First-principles data

At the MACE-MPA-0 (machine-learned potential) level, rhombohedral VNb<sub>2</sub>TaC<sub>4</sub> [R3m] shows a G<sub>H</sub> of 186.6 GPa, an aggregate Young's modulus Y (VRH) of 468.7 GPa, a C11 of 564.2 GPa, a C12 of 185.1 GPa, a C13 of 219.5 GPa and a C33 of 508.3 GPa.